Calculated properties

CaMnF5 in C2/c, bismuth-for-calcium substitution, 1 in every 4 substituted by DFT (LDA) (remark: not the ground state) → calculated largest spacing between adjacent energy levels near the Fermi level 1.032 eV, calculated highest occupied to lowest unoccupied eigenvalue gap 0.000 eV